Calculated properties

We ran r2SCAN meta-GGA on tetragonal Ba₂Zn₃Ga₄Sn (P4̄m2) and found that its Bader partial charge averaged over Ba sites is 1.21 e, its Bader partial charge averaged over Zn sites is -0.23 e, its Bader partial charge averaged over Ga sites is -0.35 e and its Bader partial charge averaged over Sn sites is -0.30 e.
When orthorhombic Hf₂ZnAl (Amm2) is calculated with r2SCAN meta-GGA, the wavelength of the dip in reflectivity is 440 nm and the minimum reflectance of the dip is 37 %.
We ran r2SCAN+rVV10 on tetragonal Cs₂ReI₂Cl₄ (I4/mmm) and found that its m_e* is 7.00 mₑ.
When W2CoB2 (Immm) is calculated with r2SCAN meta-GGA, the product of resistivity and electron mean free path along the least favourable axis is 14.7 ×10⁻¹⁶ Ω m².
When monoclinic Rb₆I₅ (C2/m) is calculated with r2SCAN+rVV10, the average QTAIM atomic volume of Rb is 34.5 Å3 and the average QTAIM atomic volume of I is 66.2 Å3.
We ran r2SCAN meta-GGA on orthorhombic ScCoNi (Imma) and found that its total magnetic moment per atom is 0.36 μ_B/atom.
We ran r2SCAN meta-GGA on Au4InGaBi2 (P2/m) and found that its V/N is 22.8 Å^3/atom.
We ran r2SCAN + SOC on BaBi(SeO3)2Cl (Cmc21) and found that its valence-band spin splitting is 5 meV, its spin-splitting energy ΔE (CB) is 15 meV and its CB spin-splitting coefficient α is 0.11 eV Å.